Calculated properties

compound	system	theory	remark	result
Mo(CO)2 adsorbed on the Si-terminated (10-11) surface of hexagonal MoSi2	-	rev-vdW-DF2	this method missed its lab check; the surface itself rearranges	energy of formation from Mo(s), CH4(g), H2O(g) and H2(g) 3.02 eV
Ir(CH3COCHCOCH3)2 adsorbed on the (211) face of iridium	acac: acetylacetonate	optB88-vdW//rev-vdW-DF2	the same calculation in rev-vdW-DF2 missed its lab check	energy of formation from Ir(s), CH4(g), H2O(g) and H2(g) 7.23 eV
MoF adsorbed on C-precovered Mo(110) with 10.7 C atoms per nm²	simulation cell of 1.12 nm² in the surface plane	r2SCAN+rVV10//rev-vdW-DF2	the same calculation in rev-vdW-DF2 missed its lab check on clean surfaces; the surface itself rearranges; the layer rearranges into a lower form than its reference; the layer has a lower arrangement that the search missed; may include a further rebuilding of the surface	E_form (ref. Mo(s), HF(g), H2(g)) -2.02 eV; adsorption energy penalty vs. the clean surface (positive = weaker binding) -1.60 eV
Ti(N(CH3)2)2Cl adsorbed on N/Ti-terminated TiN(100)	-	rev-vdW-DF2	this method missed its lab check	formation energy referenced to solid Ti and gas-phase CH4, NH3, HCl and H2 -0.71 eV
CH3C(C)C(CH)(CH3)O* on Ru(0001)	-	rev-vdW-DF2	this method missed its lab check	energy of formation from CH4(g), H2O(g) and H2(g) 4.86 eV
adsorbed SiFN(CH3)2 on Co/Si-terminated CoSi(100)	-	r2SCAN+rVV10//rev-vdW-DF2	the same calculation in rev-vdW-DF2 missed its lab check; the slab's lower magnetic state isn't used	formation energy referenced to gas-phase CH4, NH3, SiH4, HF and H2 -1.19 eV
Sc(cyclo[CCHCHCHCH])(Me-amd)Cp adsorbed on Al/Sc-terminated Al3Sc(111)	Me-amd: N,N'-dimethylacetamidinate	r2SCAN+rVV10//rev-vdW-DF2	the same calculation in rev-vdW-DF2 missed its lab check	energy of formation from Sc(s), CH4(g), NH3(g) and H2(g) 12.32 eV
O vacancy near the amorphous Al2O3/amorphous InGa3Zn2O8 interface	1.9 Å from interface 2 in a-Al2O3, coordinated by 2 Al, EF at the a-InGa3Zn2O8 VBM, chemical potential referenced to O2 molecules	HISS	one site in one model; not checked against measurements	formation energy of the defect with charge q = +1 2.29 eV